Computed values

GGA-PBEsol run on Rh2Ti (space group Cmmm) finished: ⟨dNN⟩ = 2.627 Å, unit-cell edge length a = 3.819 Å, cell length b = 11.83 Å, unit-cell edge length c = 3.714 Å, mean Rh-site bond distance (CN = 12) = 2.698 Å
r²SCAN run on SnZn4Se5 (space group Imm2), +1% biaxial strain in the (001) plane, other dimensions held finished: ⟨dNN⟩ = 2.506 Å, shortest Zn–neighbor distance in the first coordination shell = 2.444 Å, longest Zn bond length in the first coordination shell = 2.628 Å